## ScZr₂Ti₃CuTe₂ (space group Amm2), element: Te
r2SCAN+rVV10, harmonic results
square root of the one-axis MSD of tellurium atoms at 298 K from vdW-corrected r²SCAN: 0.067 Å

## MgTe (space group Fm-3m), element: Te
r2SCAN+rVV10, harmonic results
square root of the one-axis MSD of tellurium atoms at 298 K from vdW-corrected r²SCAN: 0.101 Å

## TmAgTe₂ (space group P3m1), element: Te
r2SCAN+rVV10, harmonic results
square root of the one-axis MSD of tellurium atoms at 298 K from vdW-corrected r²SCAN: 0.124 Å